Calculated properties

HISS gives monoclinic Co1 Fe5 Ge1 Mn1 (Pm) a calculated band gap of 0.00 eV.

HSE06+D3 predicts that a 2D sheet of orthorhombic Ga1 In1 S2 Se1 (Cmc21) (1L nanosheet) has a calculated band gap of 3.01 eV.

HSE06 predicts that monoclinic K1 Rb1 S4 Sb2 (C2) has a calculated band gap of 2.46 eV.

HSE06 gives the (100) surface of MgY2Cu2 (P4/mbm) (11.4 Å film) a calculated band gap of 0.00 eV.